Computed values

Au3TaSeS3 [R3m] by PET-OMat-S (machine-learned potential) => atomic volume 28.0 A^3/atom
Sr4Al2Ge2BiAs [Pm] by WC => atomic volume 30.5 A^3/atom
Na2LaYTeS3 [Pm] by PET-OMat-S (machine-learned potential) => atomic volume 26.8 A^3/atom
Co7IrGe8 [R3] by r2SCAN meta-GGA => atomic volume 12.4 A^3/atom